First-principles data

Compound & Space group & Functional & E$_g$^dir − E$_g$ (DD-r2SCANH) [eV] \\
\hline
monoclinic Ca$_4$GeN$_4$ & C2/c & DD-r²SCANH with spin-orbit coupling & 0.01 \\
triclinic CaPbZr$_2$O$_6$ & P1 & DD-r²SCANH with spin-orbit coupling & 0.15 \\
tetragonal PbSiO$_4$ & I-4 & DD-r²SCANH with spin-orbit coupling & 0.52 \\
Zn2GeS4 & I-4 & DD-r²SCANH with spin-orbit coupling & 0.00 \\
MgBe2Te3 & Imm2 & DD-r²SCANH with spin-orbit coupling & 0.42 \\
tetragonal BaCaTi$_2$O$_6$ & I4mm & DD-r²SCANH with spin-orbit coupling & 0.00 \\
orthorhombic Mg$_2$InPN$_4$ & Pmn2$_1$ & DD-r²SCANH with spin-orbit coupling & 0.03 \\
BeAl2SiN4 & I-42m & DD-r²SCANH & 0.00 \\
orthorhombic Mg$_2$HgTe$_3$ & Imm2 & DD-r²SCANH with spin-orbit coupling & 0.00 \\
orthorhombic CaYO(BO$_3$) & Pnma & DD-r²SCANH with spin-orbit coupling & 0.00 \\
CuGaI4 & P-42c & DD-r²SCANH with spin-orbit coupling & 0.00 \\
alpha-gallia & R-3c & DD-r²SCANH with spin-orbit coupling & 0.24 \\
zinc-blende ZnS & - & DD-r²SCANH with spin-orbit coupling & 0.00 \\
orthorhombic perovskite yttrium scandate & - & DD-r²SCANH with spin-orbit coupling & 0.00 \\
KTa3O8 & P21/c & DD-r²SCANH with spin-orbit coupling & 0.10 \\
orthorhombic CaTi$_2$SnO$_6$ & Amm2 & DD-r²SCANH with spin-orbit coupling & 0.00 \\